Compound & Symmetry & Theory & Mean atomic volume [Å^3/atom] \\
\hline
tetragonal CaLa$_2$YRu intermetallic & P4/mmm & DFT (PBEsol) & 33.3 \\
trigonal GaIn$_2$NSb$_2$ & P3m1 & DFT (PBEsol) & 25.6 \\
monoclinic Ta$_{10}$AgAu intermetallic & C2/m & HSEsol & 17.4 \\
monoclinic cesium rubidium bromide (CsRbBr$_4$) & C2/m & SG4 & 44.0 \\